We ran SevenNet-0 (machine-learned potential) on PdNi6AuIn4 (space group Pmm2) and found that its lowest Γ-point phonon frequency excluding acoustic modes (imaginary reported as negative) is -46.40 cm-1.
We ran PET-MAD-S 1.6 (machine-learned potential) on La2O3 (space group P-3m1) (+1.2% biaxial strain parallel to (10-10)) and found that its lowest Γ-point phonon frequency excluding acoustic modes (imaginary reported as negative) is 91.20 cm-1.
We ran GFN1-xTB (tight binding) on ordered Ga0.5Al0.5P (space group P-4m2) (+0.5% biaxial strain parallel to (001)) and found that its lowest Γ-point phonon frequency excluding acoustic modes (imaginary reported as negative) is 83.68 cm-1.
When α-quartz SiO2 (space group P3221) (-2% biaxial strain in the (0001) plane) is calculated with DFT-PBEsol, the lowest Γ-point phonon frequency excluding acoustic modes (imaginary reported as negative) is 128.0 cm-1.
When Ga2AsN3 (space group R3) is calculated with PET-MAD-S 1.6 (machine-learned potential), the lowest Γ-point phonon frequency excluding acoustic modes (imaginary reported as negative) is -315.6 cm-1.
We ran SevenNet-l3i5 (machine-learned potential) on TiV (space group Cmmm) and found that its lowest Γ-point phonon frequency excluding acoustic modes (imaginary reported as negative) is 108.7 cm-1.
When ordered In0.5Sc0.25Al0.25N (space group Cm) (in the In2GaAlN4 lattice) is calculated with DFT-PBE, the lowest Γ-point phonon frequency excluding acoustic modes (imaginary reported as negative) is 100.0 cm-1.
We ran PET-OMat-S (machine-learned potential) on ordered Hf0.5Ti0.5VO4 (space group Cmm2) and found that its lowest Γ-point phonon frequency excluding acoustic modes (imaginary reported as negative) is -98.82 cm-1.
We ran PET-OMAD-S (machine-learned potential) on AgLiCu2Te2 (space group P-3m1) and found that its lowest Γ-point phonon frequency excluding acoustic modes (imaginary reported as negative) is 52.74 cm-1.
When MgCdH3F (space group Amm2) is calculated with DFT-PBEsol, the lowest Γ-point phonon frequency excluding acoustic modes (imaginary reported as negative) is 63.72 cm-1.
We ran DFT-PBEsol on TaSbO5 (space group Pmma) and found that its lowest Γ-point phonon frequency excluding acoustic modes (imaginary reported as negative) is -59.15 cm-1.
When GeSb2Se4 (space group R-3m) is calculated with DFT (LDA), the lowest Γ-point phonon frequency excluding acoustic modes (imaginary reported as negative) is 38.82 cm-1.